When Th on Pa's site in Li3PaS4 (space group P2/c) is calculated with r2SCAN, against HSE06's band edges, the defect emission peak energy is 1.52 eV and the classical capture barrier height in the configuration coordinate diagram is 0.78 eV.